According to PBE, the (001) η-Sn4Au surface in Ccce (t_film = 9.8 Å) has an E_vac − E_F of 4.38 eV.

At the r2SCAN level, the (11-20) Ga4P2AsSb surface in R3m (t_film = 10.0 Å) (remark: doubtful: it includes the strain energy of another functional's geometry) shows a surface energy per unit area of 0.62 J/m².

According to PBE, zinc-blende Si0.5Ge0.5 has a polycrystalline P-wave velocity of 6.260 km s⁻¹, a S-wave velocity of the polycrystalline material of 3.847 km s⁻¹ and a θ_D from the mean sound velocity of 451.6 K.

According to revPBE, a sheet of ZrSnS4 has an electron affinity χ of 6.11 eV.

According to PBE, the neutral C vacancy (site 1 of 4) in TaSi3C4 in P3m1 (32-site supercell, all Δμ = 0 relative to the elemental phases) (remark: doubtful: it includes the strain energy of another functional's geometry) has a defect formation energy of 0.47 eV.

According to HSE06@PBE, WSeTe in P-3m1 has a calculated E_g (direct) of 1.939 eV.

At the PBE+D3(BJ) level, a 2D slab of NbSTe in R3m (3-layer) (remark: doubtful) shows an E_vac − E_F of 5.20 eV.

According to PBEsol, substitutional Ge on the B site in ScBS3 in I-4m2 (1/5 substitution) has a DOS near E_F (about ±0.4 eV) of 0.109 states/eV per atom.